Computed values

formula	space group	case	functional	remark	net spin moment of the cell [μB]	largest spin moment on one atom [μB]
Al4P2AsSb	R3m	Se substituting for Sb, 1 in 4	r²SCAN	doubtful	0.210	0.015